DFT results

At the RPBE level, Ru on the W site at the (112)[1$\bar{1}$0] symmetric tilt grain boundary in C11b WSi$_{2}$ (one solute atom per 0.82 nm²) (remark: not checked against measurements) shows an E$_{seg}$ at the most stable segregation site, relative to a substitutional site in bulk WSi$_{2}$ (negative if bound) of -0.39 eV.